Simulation summary

[PBE0-D3(BJ)] gas-phase reaction Fe(acnac)3 → Fe(acnac)2 + acnac, acnac: 4-methylamino-3-penten-2-onato (remark: a ground state's spin is unsure): R(Fe-N_LG) in the reactant, LG = leaving group = 1.988 Å, R(Fe-O_LG) in the reactant, LG = leaving group = 1.902 Å, total Wiberg-Mayer bond order to the dissociating ligand = 0.81, total Bader charge of the departing ligand in the reactant complex = -0.54 e, electronic dissociation energy to frozen fragments = 341 kJ/mol
[PBE0-D3(BJ)] gas-phase reaction Fe(acnac)2 → Fe(acnac) + acnac, acnac: 4-methylamino-3-penten-2-onato: R(Fe-N_LG) in the reactant, LG = leaving group = 2.015 Å, R(Fe-O_LG) in the reactant, LG = leaving group = 1.933 Å, total Wiberg-Mayer bond order to the dissociating ligand = 0.69, total Bader charge of the departing ligand in the reactant complex = -0.72 e, electronic dissociation energy to frozen fragments = 549 kJ/mol